DFT results

surface dissociation of Pt(CH₃)(cod)* into Pt(CH₃)* and cod* on Pt(111) (cod: 1,5-cyclooctadiene) was studied in rev-vdW-DF2, where its Pt-C bond length in the transition state (breaking bond) equals 2.54 Å, its absolute value of the transition-state imaginary frequency, frozen slab equals 91 cm^-1, its q_Bader(ads) at the TS equals 0.26 e and its change in forward activation energy on including zero-point energy equals -0.09 eV.